Calculated properties

formula & symmetry & case & theory & result \\
\hline
Li8SrSi & R-3m & element: Sr & r²SCAN, harmonic & min ω$_{opt}$(Γ) (r2SCAN, < 0 if imaginary) 66 cm⁻¹; highest Γ-point phonon frequency without LO-TO splitting (r2SCAN) 403 cm⁻¹; lowest cell-doubling phonon frequency (r2SCAN, negative if imaginary) -53 cm⁻¹; phonon ω$_{min}$ (r2SCAN, negative if imaginary, else 0) -53 cm⁻¹; phonon cutoff frequency from r2SCAN 413 cm⁻¹ \\
Mg$_{2}$ZnF$_{6}$ & P321 & - & r²SCAN, harmonic & min ω$_{opt}$(Γ) (r2SCAN, < 0 if imaginary) 103 cm⁻¹; highest Γ-point phonon frequency without LO-TO splitting (r2SCAN) 540 cm⁻¹; lowest cell-doubling phonon frequency (r2SCAN, negative if imaginary) 75 cm⁻¹; phonon ω$_{min}$ (r2SCAN, negative if imaginary, else 0) 0 cm⁻¹; phonon cutoff frequency from r2SCAN 580 cm⁻¹; r²SCAN mean phonon frequency 302 cm⁻¹ \\
ZrTeSe & P3m1 & at: A & r²SCAN+rVV10, harmonic & min ω$_{opt}$(Γ) (r2SCAN, < 0 if imaginary) 100 cm⁻¹; highest Γ-point phonon frequency without LO-TO splitting (r2SCAN) 238 cm⁻¹; lowest cell-doubling phonon frequency (r2SCAN, negative if imaginary) 24 cm⁻¹; phonon ω$_{min}$ (r2SCAN, negative if imaginary, else 0) 0 cm⁻¹; phonon cutoff frequency from r2SCAN 242 cm⁻¹; r²SCAN mean phonon frequency 130 cm⁻¹ \\
ThSi2-type YSi2 & I41/amd & - & r²SCAN+rVV10, harmonic & min ω$_{opt}$(Γ) (r2SCAN, < 0 if imaginary) 111 cm⁻¹; highest Γ-point phonon frequency without LO-TO splitting (r2SCAN) 435 cm⁻¹; lowest cell-doubling phonon frequency (r2SCAN, negative if imaginary) 53 cm⁻¹; phonon ω$_{min}$ (r2SCAN, negative if imaginary, else 0) 0 cm⁻¹; phonon cutoff frequency from r2SCAN 435 cm⁻¹; r²SCAN mean phonon frequency 220 cm⁻¹ \\
Li$_{2}$MgGeO$_{4}$ & C2/m & - & r²SCAN, harmonic & min ω$_{opt}$(Γ) (r2SCAN, < 0 if imaginary) 109 cm⁻¹; highest Γ-point phonon frequency without LO-TO splitting (r2SCAN) 707 cm⁻¹; lowest cell-doubling phonon frequency (r2SCAN, negative if imaginary) 94 cm⁻¹; phonon ω$_{min}$ (r2SCAN, negative if imaginary, else 0) 0 cm⁻¹; phonon cutoff frequency from r2SCAN 779 cm⁻¹; r²SCAN mean phonon frequency 413 cm⁻¹ \\
MoGeSi & I4mm & element: Ge & r²SCAN, harmonic & min ω$_{opt}$(Γ) (r2SCAN, < 0 if imaginary) 198 cm⁻¹; highest Γ-point phonon frequency without LO-TO splitting (r2SCAN) 366 cm⁻¹; lowest cell-doubling phonon frequency (r2SCAN, negative if imaginary) 145 cm⁻¹; phonon ω$_{min}$ (r2SCAN, negative if imaginary, else 0) 0 cm⁻¹; phonon cutoff frequency from r2SCAN 380 cm⁻¹; r²SCAN mean phonon frequency 237 cm⁻¹ \\
CuBeSi & F-43m & - & r²SCAN, harmonic & min ω$_{opt}$(Γ) (r2SCAN, < 0 if imaginary) 301 cm⁻¹; highest Γ-point phonon frequency without LO-TO splitting (r2SCAN) 354 cm⁻¹; lowest cell-doubling phonon frequency (r2SCAN, negative if imaginary) 81 cm⁻¹; phonon ω$_{min}$ (r2SCAN, negative if imaginary, else 0) 0 cm⁻¹; phonon cutoff frequency from r2SCAN 403 cm⁻¹; r²SCAN mean phonon frequency 279 cm⁻¹ \\
ScNiSi$_{2}$ & Cmcm & element: Ni & r²SCAN, harmonic & min ω$_{opt}$(Γ) (r2SCAN, < 0 if imaginary) 129 cm⁻¹; highest Γ-point phonon frequency without LO-TO splitting (r2SCAN) 482 cm⁻¹; lowest cell-doubling phonon frequency (r2SCAN, negative if imaginary) 62 cm⁻¹; phonon ω$_{min}$ (r2SCAN, negative if imaginary, else 0) 0 cm⁻¹; phonon cutoff frequency from r2SCAN 482 cm⁻¹; r²SCAN mean phonon frequency 256 cm⁻¹ \\
Li$_{2}$AgSb & F-43m & element: Sb & r²SCAN, harmonic & min ω$_{opt}$(Γ) (r2SCAN, < 0 if imaginary) 107 cm⁻¹; highest Γ-point phonon frequency without LO-TO splitting (r2SCAN) 304 cm⁻¹; lowest cell-doubling phonon frequency (r2SCAN, negative if imaginary) -18 cm⁻¹; phonon ω$_{min}$ (r2SCAN, negative if imaginary, else 0) -18 cm⁻¹; phonon cutoff frequency from r2SCAN 360 cm⁻¹ \\
Cs$_{2}$TlIrCl$_{6}$ & Fm-3m & element: Cs & r²SCAN, harmonic & min ω$_{opt}$(Γ) (r2SCAN, < 0 if imaginary) 32 cm⁻¹; highest Γ-point phonon frequency without LO-TO splitting (r2SCAN) 327 cm⁻¹; lowest cell-doubling phonon frequency (r2SCAN, negative if imaginary) 26 cm⁻¹; phonon ω$_{min}$ (r2SCAN, negative if imaginary, else 0) 0 cm⁻¹; phonon cutoff frequency from r2SCAN 327 cm⁻¹; r²SCAN mean phonon frequency 126 cm⁻¹ \\
La2CF & R-3m & - & r²SCAN+rVV10, harmonic & min ω$_{opt}$(Γ) (r2SCAN, < 0 if imaginary) 37 cm⁻¹; highest Γ-point phonon frequency without LO-TO splitting (r2SCAN) 428 cm⁻¹; lowest cell-doubling phonon frequency (r2SCAN, negative if imaginary) 7 cm⁻¹; phonon ω$_{min}$ (r2SCAN, negative if imaginary, else 0) 0 cm⁻¹; phonon cutoff frequency from r2SCAN 430 cm⁻¹; r²SCAN mean phonon frequency 197 cm⁻¹ \\
K6HgTeSe3 & P63mc & element: K & r²SCAN+rVV10, harmonic & min ω$_{opt}$(Γ) (r2SCAN, < 0 if imaginary) 40 cm⁻¹; highest Γ-point phonon frequency without LO-TO splitting (r2SCAN) 166 cm⁻¹; lowest cell-doubling phonon frequency (r2SCAN, negative if imaginary) 23 cm⁻¹; phonon ω$_{min}$ (r2SCAN, negative if imaginary, else 0) 0 cm⁻¹; phonon cutoff frequency from r2SCAN 185 cm⁻¹; r²SCAN mean phonon frequency 101 cm⁻¹ \\